{"compound": "ZrV4Hf", "space_group": "F-43m", "method": "PET-MAD-S 1.6 (machine-learned potential)", "formation energy [eV/atom]": 0.1}
{"compound": "BaHgNaSb", "space_group": "F-43m", "method": "PBEsol", "formation energy [eV/atom]": -0.7}